First-principles data

an isolated pair of neutral He and Rh atoms, lowest electronic state found, relative to the separate atoms; scalar-relativistic CCSD(T) (remark: not checked against measurements); interaction energy (0.7 Å apart): 65.68 eV; interaction energy (0.8 Å apart): 39.35 eV; interaction energy (0.9 Å apart): 23.80 eV; interaction energy (1 Å apart): 14.31 eV; interaction energy (1.1 Å apart): 8.502 eV; interaction energy (1.2 Å apart): 5.003 eV
single gas-phase pair of neutral K and Au atoms, lowest state found, referenced to the free atoms; scalar-relativistic CCSD(T) (remark: not checked against measurements); interaction energy (1.6 Å apart): 11.89 eV; interaction energy (1.8 Å apart): 4.463 eV; interaction energy (2 Å apart): 0.849 eV; interaction energy (2.2 Å apart): -1.024 eV; interaction energy (2.4 Å apart): -1.997 eV